Computed values

- a shorted capacitor of wurtzite Al0.75Y0.25N (0001) between C-ended TaC(111) electrodes, 8 cation planes thick, ordered alloy with zigzag chains of the rarer cation, rock-salt TaC strained to fit the film, abrupt single-domain model: TASK on r2SCAN+rVV10 geometries (remark: not checked against measurements; the electrode is strained by up to 6.2%) electric field across the film thickness (negative when opposing the polarisation) 5.9 MV/cm
- ferroelectric Pca2_1 Hf0.5Zr0.5O2(001) film sandwiched between Mo(110) electrodes under short-circuit conditions, 8 cation planes thick, ordered alloy, bcc Mo strained to fit the film, abrupt single-domain model, polarization counted from cubic fluorite, with Ti in place of all the outermost cations at its top interface, polarized toward the top interface: TASK on r2SCAN+rVV10 geometries (remark: not checked against measurements) electric field across the film thickness (negative when opposing the polarisation) 3.5 MV/cm